DFT results

1. MgBeZn2Te4 in Pm: vdW-DF3-opt1 (remark: doubtful: it includes the strain energy of another functional's geometry) ΔH_f -0.49 eV per atom
2. Sc2PdCu2 in P4/mbm: HSE06 (remark: doubtful: it includes the strain energy of another functional's geometry) ΔH_f -0.45 eV per atom
3. TaMnRuGa in F-43m: OFR2 (remark: doubtful: it includes the strain energy of another functional's geometry) ΔH_f -0.34 eV per atom
4. La2YIn3Se5S in P1: HSE06 ΔH_f -1.52 eV per atom
5. Sr2Sb2Te in I4/mmm: HSE06 (remark: doubtful: it includes the strain energy of another functional's geometry) ΔH_f -1.14 eV per atom
6. Cs2MgBr4 in I4/mmm: SCAN+rVV10 (remark: doubtful: it includes the strain energy of another functional's geometry) ΔH_f -2.08 eV per atom
7. Y2Ir6AlB3 in P-6m2: PBEsol ΔH_f -0.66 eV per atom
8. KMgSbCl6 in P312: HSE06 ΔH_f -1.55 eV per atom
9. Bi3As5Te6 in Pm: PBEsol ΔH_f -0.03 eV per atom
10. Sc2BiSbS4 in C2: LDA (remark: doubtful: it includes the strain energy of another functional's geometry) ΔH_f -1.32 eV per atom
11. Co2Al5 in P63/mmc: revTPSS (remark: doubtful: it includes the strain energy of another functional's geometry) ΔH_f -0.44 eV per atom; vs lab value: formation enthalpy = -70 kcal/mol (hexagonal)
12. CdZn4S5 in Imm2: PET-MAD-S 1.6 (machine-learned potential) ΔH_f -0.98 eV per atom
13. Zr4Co3NiSi4 in Pm: MS-PBEl (remark: doubtful: it includes the strain energy of another functional's geometry) ΔH_f -0.84 eV per atom
14. Pd10Au2InBi3 in Pmmm: PET-OMAD-S (machine-learned potential) ΔH_f -0.26 eV per atom
15. Hf5Ti3Ru2 in P1: HSE06 (remark: doubtful: it includes the strain energy of another functional's geometry) ΔH_f -0.32 eV per atom
16. MgCd3SeSTe2 in Cm: PBEsol ΔH_f -0.63 eV per atom
17. Lu2Zr2O7 in C2/m: PBEsol ΔH_f -3.45 eV per atom
18. Ti6Al2C in Fm-3m: BEEF-vdW (remark: doubtful: it includes the strain energy of another functional's geometry) ΔH_f -0.41 eV per atom
19. Ta8Rh in I4/mmm: PET-OMat-S (machine-learned potential) ΔH_f -0.15 eV per atom
20. Ta2NbTe4 in Pm: PBEsol ΔH_f -0.39 eV per atom
21. Ba2Ga6SiGe in Amm2: PBEsol ΔH_f -0.43 eV per atom
22. Cu2Ni3Ge2 in R-3m: optPBE-vdW (remark: doubtful: it includes the strain energy of another functional's geometry) ΔH_f -0.12 eV per atom
23. tin sesquiselenide in R-3c: vdW-DF2 ΔH_f -0.27 eV per atom
24. SrMg6Al2 in P4/mmm: WC ΔH_f -0.07 eV per atom